Simulation summary

near-interfacial V_O in an amorphous La2O3/HfO2 bilayer, both layers amorphous, 4.5 Å from interface 2 in a-La2O3, coordinated by 4 La; HISS (remark: one site in one model; not converged with the cell's size; a lower structure may be missing; the same calculation in HSE06 missed its lab check); U_eff (q = +1): 0.88 eV
N on O's site near the interface of SiO2 on Si(001), 1.3 Å from interface 2 in a-SiO2, coordinated by 2 Si; HISS (remark: one site in one model; includes a wider rearrangement of the stack; the same calculation in HSE06 missed its lab check); U_eff (q = 0): 0.50 eV
near-interfacial As atom occupying one Si site in a stack of SiO2 on the polar planes of 4H-SiC, 2.5 Å into the amorphous SiO2 from interface 2, the C face, (000-1), of 4H-SiC against SiO2, at a site bonded to 1 C + 3 O; HSE06 (remark: one site in one model; its depth differs with its charge; this method missed its lab check); U_eff (q = 0): 0.47 eV
O_i near the interfaces of the ZrO2/SiO2/Si(001) stack, 0.2 Å into the amorphous SiO2 from interface 3, the second interface of SiO2 with ZrO2, bonded to 1 O + 2 Zr at charge 0, bonded to 2 Zr at charge -2; HISS (remark: one site in one model; the defect moves or rebonds away from this site; not converged with the cell's size; its depth differs with its charge; the same calculation in HSE06 missed its lab check); U_eff (q = -1): -1.36 eV
an O vacancy near the interface of orthorhombic HfO2(100) on amorphous Al2O3, 4.6 Å into the orthorhombic HfO2 from interface 2, at a site bonded to 3 Hf; HSE06 (remark: one site in one model; this method missed its lab check); U_eff (q = +1): 0.49 eV; U_eff (q = 0): 1.36 eV; U_eff (q = -1): -0.33 eV
In vacancy near the In-terminated InAs(001)/HfO2 interface, 6.7 Å into the InAs from interface 2, the lower cation-terminated (001) face of InAs against HfO2, at a site bonded to 4 As; HSE06 (remark: one site in one model; the defect moves or rebonds away from this site; a broken-symmetry spin state; this method missed its lab check); U_eff (q = 0): -0.09 eV; U_eff (q = -1): -0.52 eV
V_Ga near the interface of Al2SiO5 with the (0001) face of GaN, in GaN, 6.1 Å from interface 1 (GaN (0001), Ga face, against Al2SiO5), 4 N neighbours; HISS (remark: one site in one model; the defect moves or rebonds away from this site; not converged with the cell's size; the same calculation in HSE06 missed its lab check); U_eff (q = +3): 0.84 eV
interstitial O atom in the vicinity of the a-Al2O3/a-In3GaZn2O8 interface, d = 2.3 Å from interface 1 into the a-Al2O3, bonded to 2 O (charge +2), bonded to 1 Al, 1 In and 1 Zn (charge -2); HSE06 (remark: one site in one model; the defect moves or rebonds away from this site; not converged with the cell's size; its depth differs with its charge; this method missed its lab check); U_eff (q = +1): 0.34 eV